r²SCAN+rVV10 run on Br4GeI3 (space group Amm2, #38) finished: DOS(EF) (with SOC) = 0.07 per eV per atom
r²SCAN run on MnIrCuGa (space group F-43m) finished: DOS(EF) (with SOC) = 0.29 per eV per atom